| formula | symmetry | functional | enthalpy of formation [eV/atom] |
|---|---|---|---|
| hexagonal ScCu<sub>2</sub>Sn<sub>3</sub> | P6/mmm, hexagonal | MS-B86bl | 0.06 |